First-principles data

r²SCAN+rVV10 gives a surface Cu atom (bonded to 9 Cu, and to Br and Sn of the adsorbate; level with the adsorbate-free surface's top heavy atom; one of 2 alike) beside reacted SnBr4 (split into Br2Sn (on Cu) and 2 × Br (on Cu)) on bare Cu(111) (coverage 1.14 per nm²) (remark: other products may be lower) a lower end of the Cu–Cu bond-length range of 2.49 Å, a max. Cu-Cu bond distance of 2.55 Å, an interatomic distance of the Cu-Br bond (substrate to adsorbate) of 2.67 Å and an interatomic distance of the Cu-Sn bond (substrate to adsorbate) of 2.90 Å.